We ran G0W0@r2SCAN, with spin-orbit coupling where it matters, at 300 K on orthorhombic carborundum (SiC) (Pnma) (start: r²SCAN, carriers: holes) and found that its p-type DOS effective mass m_d* at the G₀W₀ level is 1.28 m0.
We ran G0W0@r2SCAN, with spin-orbit coupling where it matters, at 300 K on Cd2Ge2AsP3 (C2) (start: r²SCAN, carriers: holes) and found that its p-type DOS effective mass m_d* at the G₀W₀ level is 0.31 m0.